Ga4PAs3 (No. 6), pressurized to 1.5 GPa; DFT-PBEsol; first-shell As bond distance (max.) 2.444 Å; volumetric change -1.946 %
gamma-lithium orthoarsenate (No. 62), (001) plane strained biaxially by +1.5%; DFT-PBE; first-shell As bond distance (max.) 1.731 Å; perpendicular strain ε⊥ along the (001) normal -1.114 %
NaScMn4As4 (No. 12), (010) plane strained biaxially by +2%; DFT-PBEsol; first-shell As bond distance (max.) 3.018 Å; perpendicular strain ε⊥ along the (010) normal -2.361 %
In3Al2As5 (No. 8), (100) plane strained biaxially by +3%; DFT-PBE; first-shell As bond distance (max.) 2.743 Å; perpendicular strain ε⊥ along the (100) normal -1.897 %
Ta3NbAs3P (No. 5), (001) plane strained biaxially by +2.4%; DFT-PBE; first-shell As bond distance (max.) 2.715 Å; perpendicular strain ε⊥ along the (001) normal -0.955 %
Li2AsPS6 (Cm), +2% biaxial strain in the (100) plane; DFT-r2SCAN; first-shell As bond distance (max.) 2.265 Å; perpendicular strain ε⊥ along the (100) normal -0.706 %
Al7Ga2P3As6 (No. 8), -4.5% axial strain in the [100] direction; DFT-PBEsol; first-shell As bond distance (max.) 2.452 Å; average transverse strain 1.219 %
In4PAs3 (No. 35), (100) plane strained biaxially by +2.4%; DFT-PBE; first-shell As bond distance (max.) 2.720 Å; perpendicular strain ε⊥ along the (100) normal -1.516 %
VSnAs2Cl2 (P2/m), at 1.5 GPa; rVV10; first-shell As bond distance (max.) 2.522 Å; volumetric change -3.003 %
In2Al2NAs3 (No. 6), +1.2% axial strain in the [100] direction; DFT (LDA); first-shell As bond distance (max.) 2.641 Å; average transverse strain -0.410 %
In4Ga2P3As3 (Cm), +3% biaxial strain in the (001) plane; DFT (LDA); first-shell As bond distance (max.) 2.630 Å; perpendicular strain ε⊥ along the (001) normal -1.762 %
As3N5 (No. 44), (100) plane strained biaxially by -2.4%; DFT-r2SCAN; first-shell As bond distance (max.) 1.879 Å; perpendicular strain ε⊥ along the (100) normal 0.230 %
GaAl5As6 (No. 25), +2% axial strain in the [010] direction; DFT-PBEsol; first-shell As bond distance (max.) 2.477 Å; average transverse strain -0.517 %
copper diarsenate (No. 5), (100) plane strained biaxially by -2%; DFT-PBE (remark: not the ground state); first-shell As bond distance (max.) 1.765 Å; perpendicular strain ε⊥ along the (100) normal 1.402 %
RuAs4 (No. 14), (100) plane strained biaxially by -2%; DFT-PBE; first-shell As bond distance (max.) 2.595 Å; perpendicular strain ε⊥ along the (100) normal 1.770 %
Cu3AsP2Cl2 (No. 42); DFT-PBE; first-shell As bond distance (max.) 2.293 Å
In2Ga2PAs2Sb (No. 25), -0.8% axial strain in the [001] direction; DFT-PBEsol; first-shell As bond distance (max.) 2.620 Å; average transverse strain 0.280 %
Al4PAs3 (No. 25); DFT-PBEsol; first-shell As bond distance (max.) 2.465 Å
PAsO4 (Pnma), -1.6% biaxial strain in the (001) plane; PBE+D3(BJ); first-shell As bond distance (max.) 1.836 Å; perpendicular strain ε⊥ along the (001) normal 2.611 %
In6PNAs4 (No. 25); DFT-PBEsol; first-shell As bond distance (max.) 2.664 Å
Zn2As2O7 (C2/m), -1.2% biaxial strain in the (010) plane; DFT-PBE; first-shell As bond distance (max.) 1.742 Å; perpendicular strain ε⊥ along the (010) normal 1.420 %
In3Ga2P3As2 (No. 44), (010) plane strained biaxially by +1.5%; DFT (LDA); first-shell As bond distance (max.) 2.601 Å; perpendicular strain ε⊥ along the (010) normal -0.934 %
LaFe2AsN (No. 63); DFT-PBEsol; first-shell As bond distance (max.) 2.436 Å
In3GaP2As2 (No. 8), (010) plane strained biaxially by -0.8%; DFT-PBE; first-shell As bond distance (max.) 2.659 Å; perpendicular strain ε⊥ along the (010) normal 0.535 %